Simulation summary

DFT (PBE) predicts that orthorhombic AlGaSbBi (I2₁2₁2₁) has an energy relative to the composition-weighted average of Ga₂SbBi and Al₂SbBi in their I4̄2d forms of 3.834 meV atom⁻¹.
DFT-LDA predicts that a cotunnite-type CaF₂(001) slab (d_slab = 13.9 Å) has an ionisation energy of 8.03 eV. Experiment gives CaF2 (Fm-3m) an ionisation energy of 11.96 eV (printed as work function, counted from valence band top).
DFT (PBE) predicts that Mo substituting for Ta (site 1 of 2) in NaLiTa2O6 (R3) (1 in 8) (remark: doubtful) has a net spin magnetization integrated over the cell of 0.333 μB and a largest single-site spin moment (m_max) of 0.228 μB.
DFT-LDA predicts that an orthorhombic CoNiSi₂(010) slab (Pmc2₁) (d_slab = 5.8 Å) has an electron work function of 4.61 eV.
r2SCAN+D3(BJ) predicts that In2PAs (R-3m) has an average DOS within approximately ±0.4 eV of the Fermi level of 0.454 states/eV per atom.
r2SCAN meta-GGA predicts that tetragonal FePdPb₄ (I422) has an average DOS within approximately ±0.4 eV of the Fermi level of 0.629 states/eV per atom, a near-EF spin polarization of -36.07 % and a largest single-site spin moment (m_max) of 3.069 μB.
DFT (PBEsol) predicts that an orthorhombic Ti₂CN(001) slab (Pmmn) (d_slab = 12.0 Å) has an average DOS within approximately ±0.2 eV of the Fermi level of 0.307 states/eV per atom.
DFT (PBE) gives the In_Mn defect in rhombohedral MnZrO₃ (R3c) (sublattice concentration 1/8) a net spin magnetization integrated over the cell of 4.001 μB and a largest single-site spin moment (m_max) of 4.364 μB.